First-principles data

4H-silicon carbide, gold hopping between interstitial positions, path: the lowest for long-range travel within one plane, charge +1
functional: r²SCAN
remark: a rival form or path lies close; not checked against measurements
volume of migration, defined as +∂Em/∂p: 2.6 Å3
slope of migration energy vs. tensile biaxial strain in the (001) plane: -144 meV/%
lower limit over orientations of the slope of hopping barrier versus tensile strain, uniaxial loading along [100]: -113 meV/%
highest change in migration barrier per unit tensile strain over all orientations, uniaxial stress along [100]: 40 meV/%

silicon, germanium hopping between interstitial positions, path: the lowest for long-range travel, charge 0
functional: HSE06
remark: a rival form or path lies close; the same calculation in r2SCAN missed its lab check
volume of migration, defined as +∂Em/∂p: 1.8 Å3
minimum ∂Em/∂ε_biax over orientations, (001) plane, tensile strain positive: -54 meV/%
strain derivative of the migration barrier for biaxial strain in the (001) plane (tensile positive), maximum over orientations: 39 meV/%
lower limit over orientations of the slope of hopping barrier versus tensile strain, uniaxial loading along [110]: -52 meV/%
highest change in migration barrier per unit tensile strain over all orientations, uniaxial stress along [110]: 24 meV/%

diamond-cubic Ge in Fd-3m, H migration by the interstitial mechanism, path: the lowest for long-range travel, charge -1
functional: PBEsol
remark: the same calculation in r2SCAN missed its lab check
volume of migration, defined as +∂Em/∂p: 2.4 Å3
slope of migration energy vs. tensile biaxial strain in the (001) plane: -12 meV/%
lower limit over orientations of the slope of hopping barrier versus tensile strain, uniaxial loading along [110]: -16 meV/%
highest change in migration barrier per unit tensile strain over all orientations, uniaxial stress along [110]: 5 meV/%

ordered Hf0.5Zr0.5O2 in Pc, zinc hopping between interstitial positions, an ordered alloy, path: the lowest for long-range travel along one line, charge 0
functional: HSE06
remark: a rival form or path lies close; not checked against measurements
volume of migration, defined as +∂Em/∂p: 4.4 Å3
slope of migration energy vs. tensile biaxial strain in the (001) plane: -138 meV/%
strain derivative of the migration barrier for uniaxial stress along [100] (tensile strain positive): -107 meV/%

monoclinic gallium oxide, arsenic hopping between interstitial positions, path: the lowest for long-range travel along one line, charge +3
functional: HSE06
remark: a rival form or path lies close; not checked against measurements
volume of migration, defined as +∂Em/∂p: -7.2 Å3
slope of migration energy vs. tensile biaxial strain in the (001) plane: 376 meV/%
strain derivative of the migration barrier for uniaxial stress along [100] (tensile strain positive): 115 meV/%

rutile germanium dioxide in P42/mnm, diffusion of germanium-site silicon via germanium vacancies, path: the lowest for long-range travel along one line, charge -4
functional: PBEsol
remark: a rival form or path lies close; not checked against measurements
volume of migration, defined as +∂Em/∂p: 6.3 Å3
slope of migration energy vs. tensile biaxial strain in the (001) plane: -158 meV/%
strain derivative of the migration barrier for uniaxial stress along [100] (tensile strain positive): -39 meV/%

bixbyite In2O3 in Ia-3, Mg migration by the vacancy mechanism, path: the lowest for long-range travel, on In's site, paired with a vacancy of In, charge -4
functional: r²SCAN
remark: the pair may not be bound; a rival form or path lies close; not checked against measurements
volume of migration, defined as +∂Em/∂p: 2.8 Å3
minimum ∂Em/∂ε_biax over orientations, (001) plane, tensile strain positive: -111 meV/%
strain derivative of the migration barrier for biaxial strain in the (001) plane (tensile positive), maximum over orientations: 116 meV/%
lower limit over orientations of the slope of hopping barrier versus tensile strain, uniaxial loading along [110]: -90 meV/%
highest change in migration barrier per unit tensile strain over all orientations, uniaxial stress along [110]: 80 meV/%

molybdenum, diffusion of molybdenum-site manganese via molybdenum vacancies, path: the lowest for long-range travel
functional: PBEsol
remark: a rival form or path lies close; this method missed its lab check
volume of migration, defined as +∂Em/∂p: -1.0 Å3
minimum ∂Em/∂ε_biax over orientations, (110) plane, tensile strain positive: -30 meV/%
strain derivative of the migration barrier for biaxial strain in the (110) plane (tensile positive), maximum over orientations: 61 meV/%
lower limit over orientations of the slope of hopping barrier versus tensile strain, uniaxial loading along [100]: 2 meV/%
highest change in migration barrier per unit tensile strain over all orientations, uniaxial stress along [100]: 12 meV/%

m-zirconia, lithium hopping between interstitial positions, path: the lowest for long-range travel within one plane, charge +1
functional: PBEsol
remark: a rival form or path lies close; not checked against measurements
volume of migration, defined as +∂Em/∂p: 1.6 Å3
slope of migration energy vs. tensile biaxial strain in the (001) plane: -39 meV/%
strain derivative of the migration barrier for uniaxial stress along [100] (tensile strain positive): 26 meV/%

cubic yttrium oxide, diffusion of yttrium-site germanium via yttrium vacancies, path: the lowest for long-range travel, charge -2
functional: r²SCAN
remark: a rival form or path lies close; not checked against measurements
volume of migration, defined as +∂Em/∂p: -2.0 Å3
minimum ∂Em/∂ε_biax over orientations, (001) plane, tensile strain positive: -132 meV/%
strain derivative of the migration barrier for biaxial strain in the (001) plane (tensile positive), maximum over orientations: 137 meV/%
lower limit over orientations of the slope of hopping barrier versus tensile strain, uniaxial loading along [110]: -79 meV/%
highest change in migration barrier per unit tensile strain over all orientations, uniaxial stress along [110]: 77 meV/%

rhodium, diffusion of rhodium-site tin via rhodium vacancies, path: the lowest for long-range travel
functional: PBEsol
remark: this method missed its lab check
volume of migration, defined as +∂Em/∂p: 2.8 Å3
minimum ∂Em/∂ε_biax over orientations, (111) plane, tensile strain positive: -93 meV/%
strain derivative of the migration barrier for biaxial strain in the (111) plane (tensile positive), maximum over orientations: -61 meV/%
lower limit over orientations of the slope of hopping barrier versus tensile strain, uniaxial loading along [100]: -143 meV/%
highest change in migration barrier per unit tensile strain over all orientations, uniaxial stress along [100]: 57 meV/%

fcc Ir in Fm-3m, H migration by the interstitial mechanism, path: the lowest for long-range travel
functional: PBEsol
remark: this method missed its lab check
volume of migration, defined as +∂Em/∂p: 1.1 Å3
minimum ∂Em/∂ε_biax over orientations, (111) plane, tensile strain positive: -99 meV/%
strain derivative of the migration barrier for biaxial strain in the (111) plane (tensile positive), maximum over orientations: -21 meV/%
strain derivative of the migration barrier for uniaxial stress along [100] (tensile strain positive): -12 meV/%

gold, diffusion of gold-site silver via gold vacancies, path: the lowest for long-range travel
functional: RPBE
remark: a rival form or path lies close; the same calculation in PBEsol missed its lab check
volume of migration, defined as +∂Em/∂p: 3.4 Å3
minimum ∂Em/∂ε_biax over orientations, (111) plane, tensile strain positive: -26 meV/%
strain derivative of the migration barrier for biaxial strain in the (111) plane (tensile positive), maximum over orientations: -4 meV/%
lower limit over orientations of the slope of hopping barrier versus tensile strain, uniaxial loading along [100]: -41 meV/%
highest change in migration barrier per unit tensile strain over all orientations, uniaxial stress along [100]: 18 meV/%

cubic diamond (carbon), boron hopping between interstitial positions, path: the lowest for long-range travel, charge -1
functional: PBEsol
remark: the same calculation in r2SCAN missed its lab check
volume of migration, defined as +∂Em/∂p: -0.7 Å3
minimum ∂Em/∂ε_biax over orientations, (001) plane, tensile strain positive: -249 meV/%
strain derivative of the migration barrier for biaxial strain in the (001) plane (tensile positive), maximum over orientations: 213 meV/%
lower limit over orientations of the slope of hopping barrier versus tensile strain, uniaxial loading along [110]: -151 meV/%
highest change in migration barrier per unit tensile strain over all orientations, uniaxial stress along [110]: 194 meV/%

cubic zirconium nitride, diffusion of nitrogen-site arsenic via nitrogen vacancies, path: the lowest for long-range travel
functional: PBEsol
remark: a rival form or path lies close; not checked against measurements
volume of migration, defined as +∂Em/∂p: 3.8 Å3
minimum ∂Em/∂ε_biax over orientations, (001) plane, tensile strain positive: -394 meV/%
strain derivative of the migration barrier for biaxial strain in the (001) plane (tensile positive), maximum over orientations: 44 meV/%
lower limit over orientations of the slope of hopping barrier versus tensile strain, uniaxial loading along [100]: -165 meV/%
highest change in migration barrier per unit tensile strain over all orientations, uniaxial stress along [100]: 202 meV/%

aluminum nitride, diffusion of aluminum-site boron via aluminum vacancies, path: the lowest for long-range travel within one plane, charge -3
functional: PBEsol
remark: a rival form or path lies close; not checked against measurements
volume of migration, defined as +∂Em/∂p: 0.3 Å3
slope of migration energy vs. tensile biaxial strain in the (001) plane: 31 meV/%
lower limit over orientations of the slope of hopping barrier versus tensile strain, uniaxial loading along [100]: -34 meV/%
highest change in migration barrier per unit tensile strain over all orientations, uniaxial stress along [100]: 38 meV/%

zinc oxide, diffusion of oxygen-site nitrogen via oxygen vacancies, path: the lowest for long-range travel within one plane, charge +1
functional: r²SCAN
remark: a rival form or path lies close; not checked against measurements
volume of migration, defined as +∂Em/∂p: 0.4 Å3
slope of migration energy vs. tensile biaxial strain in the (001) plane: -7 meV/%
strain derivative of the migration barrier for uniaxial stress along [100] (tensile strain positive): -2 meV/%

CuAu-I ordered In0.5Ga0.5As, beryllium hopping between interstitial positions, an ordered alloy, path: the lowest for long-range travel within one plane, charge +2
functional: HSE06
remark: a rival form or path lies close; not checked against measurements
volume of migration, defined as +∂Em/∂p: 1.1 Å3
slope of migration energy vs. tensile biaxial strain in the (001) plane: -9 meV/%
minimum strain derivative of the migration barrier over orientations, for tensile strain under uniaxial stress along [100] of the tetragonal cell: -19 meV/%
maximum strain derivative of the migration barrier over orientations, for tensile strain under uniaxial stress along [100] of the tetragonal cell: 10 meV/%

rutile SnO2 in P42/mnm, Cl migration by the vacancy mechanism, path: the lowest for long-range travel, on O's site, paired with a vacancy of O, charge +3
functional: HSE06
remark: a rival form or path lies close; not checked against measurements
volume of migration, defined as +∂Em/∂p: 0.5 Å3
slope of migration energy vs. tensile biaxial strain in the (001) plane: 35 meV/%
lower limit over orientations of the slope of hopping barrier versus tensile strain, uniaxial loading along [100]: -13 meV/%
highest change in migration barrier per unit tensile strain over all orientations, uniaxial stress along [100]: 28 meV/%

hexagonal lanthanum oxide in P-3m1, diffusion of lanthanum-site hafnium via lanthanum vacancies, path: the lowest for long-range travel within one plane, charge -2
functional: r²SCAN
remark: a rival form or path lies close; not checked against measurements
volume of migration, defined as +∂Em/∂p: 15.5 Å3
slope of migration energy vs. tensile biaxial strain in the (001) plane: -178 meV/%
lower limit over orientations of the slope of hopping barrier versus tensile strain, uniaxial loading along [100]: -138 meV/%
highest change in migration barrier per unit tensile strain over all orientations, uniaxial stress along [100]: 143 meV/%

IGZO in P2/m, nitrogen hopping between interstitial positions, with its cations ordered, path: the lowest for long-range travel along one line, charge +3
functional: HSE06
remark: a rival form or path lies close; not checked against measurements
volume of migration, defined as +∂Em/∂p: -3.8 Å3
slope of migration energy vs. tensile biaxial strain in the (001) plane: 70 meV/%
strain derivative of the migration barrier for uniaxial stress along [100] (tensile strain positive): 49 meV/%

sapphire (alumina), silicon hopping between interstitial positions, path: the lowest for long-range travel, charge +4
functional: r²SCAN
remark: depends on the cell's size; a rival form or path lies close; not checked against measurements
volume of migration, defined as +∂Em/∂p: 5.9 Å3
slope of migration energy vs. tensile biaxial strain in the (001) plane: -58 meV/%
lower limit over orientations of the slope of hopping barrier versus tensile strain, uniaxial loading along [100]: -87 meV/%
highest change in migration barrier per unit tensile strain over all orientations, uniaxial stress along [100]: 21 meV/%

ruthenium, diffusion of ruthenium-site palladium via ruthenium vacancies, path: the lowest for long-range travel
functional: r²SCAN
remark: a rival form or path lies close; the same calculation in PBEsol missed its lab check
volume of migration, defined as +∂Em/∂p: 2.6 Å3
slope of migration energy vs. tensile biaxial strain in the (001) plane: -84 meV/%
lower limit over orientations of the slope of hopping barrier versus tensile strain, uniaxial loading along [100]: -56 meV/%
highest change in migration barrier per unit tensile strain over all orientations, uniaxial stress along [100]: 19 meV/%

HfO2 in Pca21, C migration by the vacancy mechanism, path: the lowest for long-range travel along one line, on O's site, paired with a vacancy of O, charge -2
functional: PBEsol
remark: a rival form or path lies close; not checked against measurements
volume of migration, defined as +∂Em/∂p: 1.8 Å3
slope of migration energy vs. tensile biaxial strain in the (001) plane: -206 meV/%
strain derivative of the migration barrier for uniaxial stress along [100] (tensile strain positive): -44 meV/%